When Sn2Ge3S2Te3 (space group Cm) (+0.5% uniaxial strain along [100]) is calculated with r2SCAN (remark: without LO-TO splitting), the highest zone-center phonon is 254 cm⁻¹.
We ran HSE06 on cubic CuGaLaSc (space group #216) (remark: without LO-TO splitting) and found that its highest zone-center phonon is 168 cm⁻¹.
We ran HSE06 on rhombohedral Au3Mg2Ni (space group #166) (remark: without LO-TO splitting) and found that its highest zone-center phonon is 274 cm⁻¹.
We ran SevenNet-l3i5 (machine-learned potential) on L10 CoPt (space group #123) (-2% uniaxial deformation along [001]) (remark: without LO-TO splitting) and found that its highest zone-center phonon is 230 cm⁻¹.